{"compound": "Mg6IrRh2Cu3", "space_group": "C2/m", "system": "at 6 GPa", "method": "GGA-PBEsol", "remark": "without LO-TO splitting", "maximum zone-center phonon frequency (no LO-TO splitting) [cm-1]": 366}
{"compound": "MoCu₃", "space_group": "Pmmn", "method": "r2SCAN meta-GGA", "remark": "without LO-TO splitting", "maximum zone-center phonon frequency (no LO-TO splitting) [cm-1]": 263}
{"compound": "SrSbAsO₆", "space_group": "P312", "method": "optPBE-vdW", "remark": "without LO-TO splitting", "maximum zone-center phonon frequency (no LO-TO splitting) [cm-1]": 663}
{"compound": "La2ZnAl3", "space_group": "R-3m", "system": "on the lattice of Sc2ZnAl3", "method": "HSE06 hybrid DFT", "remark": "without LO-TO splitting", "maximum zone-center phonon frequency (no LO-TO splitting) [cm-1]": 444}
{"compound": "Cu2ZnGeTe3S", "space_group": "Cm", "system": "+3.6% uniaxial strain along [010], other dimensions held", "method": "PET-OMAD-S (machine-learned potential)", "remark": "without LO-TO splitting", "maximum zone-center phonon frequency (no LO-TO splitting) [cm-1]": 291}
{"compound": "Ca₂Pt₅AuAl₄", "space_group": "Cmmm", "system": "-0.75% uniaxial strain along [001]", "method": "r2SCAN meta-GGA", "remark": "without LO-TO splitting", "maximum zone-center phonon frequency (no LO-TO splitting) [cm-1]": 433}
{"compound": "Sc3Ru2Tl", "space_group": "P4/mmm", "system": "on the lattice of Sc3Ru2Al", "method": "PET-OMAD-S (machine-learned potential)", "remark": "without LO-TO splitting", "maximum zone-center phonon frequency (no LO-TO splitting) [cm-1]": 351}
{"compound": "CdTiWO₆", "space_group": "P312", "method": "r2SCAN meta-GGA", "remark": "without LO-TO splitting", "maximum zone-center phonon frequency (no LO-TO splitting) [cm-1]": 801}
{"compound": "WFe₂Ni", "space_group": "I4/mmm", "method": "r2SCAN meta-GGA", "remark": "without LO-TO splitting", "maximum zone-center phonon frequency (no LO-TO splitting) [cm-1]": 266}
{"compound": "ScAgCuIn", "space_group": "F-43m", "system": "+1% biaxial strain in the (001) plane", "method": "PET-OMat-S (machine-learned potential)", "remark": "without LO-TO splitting", "maximum zone-center phonon frequency (no LO-TO splitting) [cm-1]": 201}
{"compound": "SnPb3STeSe2", "space_group": "Pmm2", "system": "+2% uniaxial strain along [100], other dimensions held", "method": "r2SCAN meta-GGA", "remark": "without LO-TO splitting", "maximum zone-center phonon frequency (no LO-TO splitting) [cm-1]": 202}
{"compound": "Ag₅In", "space_group": "P-62m", "method": "GGA-PBEsol", "remark": "without LO-TO splitting", "maximum zone-center phonon frequency (no LO-TO splitting) [cm-1]": 170}
{"compound": "Y₃AuZn₂", "space_group": "P-3m1", "method": "GGA-PBEsol", "remark": "without LO-TO splitting", "maximum zone-center phonon frequency (no LO-TO splitting) [cm-1]": 164}
{"compound": "Hf₂CSn MAX phase", "system": "+2.25% shear strain between [1-100] and [0001]", "method": "PET-OMat-S (machine-learned potential)", "remark": "without LO-TO splitting", "maximum zone-center phonon frequency (no LO-TO splitting) [cm-1]": 587}
{"compound": "ZnAlAsTe", "space_group": "R3m", "method": "PET-OMat-S (machine-learned potential)", "remark": "without LO-TO splitting", "maximum zone-center phonon frequency (no LO-TO splitting) [cm-1]": 324}
{"compound": "Ga₃PSb₂", "space_group": "I-4m2", "system": "at 0.5 GPa", "method": "r2SCAN meta-GGA", "remark": "without LO-TO splitting", "maximum zone-center phonon frequency (no LO-TO splitting) [cm-1]": 326}